First-principles data

According to HSE06 on r2SCAN geometries, an O atom (bonded to 2 Ga and 1 Zn; 2.49 Å from the defect) at interstitial H (charge -1; as H on metal; nearest metals Ga at 1.5 Å, Ga at 2.5 Å, Zn at 2.8 Å, Ga at 3.3 Å and Ga at 3.4 Å) in amorphous InGaZnO4 of low density (5.53 g/cm³) (remark: such values missed their lab check; a learned potential made the glass; usually not the lowest form at this charge; includes a lasting rearrangement of the glass) has a C_Q(¹⁷O) of 5.16 MHz.

According to LAK on r2SCAN geometries, an O atom (bonded to 4 In; 3.63 Å from the defect) at interstitial H (charge -1; as a hydroxyl; nearest metals In at 2.5 Å, Zn at 2.6 Å, In at 2.7 Å, In at 2.7 Å and In at 3.0 Å) in amorphous oxide with a metal composition of In:Ga:Zn = 4:1:1 (remark: such values missed their lab check; a learned potential made the glass; it may ionize in a larger cell; metals trap two of the electrons, and in HSE06 such forms are almost never as stable as charge +1; the sign means little, as η is near 1) has a C_Q(¹⁷O) of 2.08 MHz.

According to r2SCAN, an O atom (bonded to 2 In and 2 Zn; 3.81 Å from the defect) at interstitial H (charge +1; as a hydroxyl; nearest metals Zn at 2.5 Å, In at 2.6 Å, In at 2.7 Å, In at 2.9 Å and In at 3.2 Å) in amorphous In-Ga-Zn oxide (In:Ga:Zn = 2:1:1) (remark: such values missed their lab check; a learned potential made the glass) has a C_Q(¹⁷O) of 2.39 MHz and an electric-field-gradient (EFG) asymmetry η of 0.79.

According to r2SCAN, an O atom (bonded to 2 In and 2 Zn; 2.80 Å from the defect) at interstitial H (charge -1; as H on metal; nearest metals Zn at 1.7 Å, In at 1.8 Å, Zn at 2.5 Å, In at 2.8 Å and Zn at 3.3 Å) in amorphous indium zinc oxide with an atomic In:Zn ratio of 1:1 (remark: such values missed their lab check; a learned potential made the glass; usually not the lowest form at this charge; the sign means little, as η is near 1) has a C_Q(¹⁷O) of -3.28 MHz and an electric-field-gradient (EFG) asymmetry η of 0.99.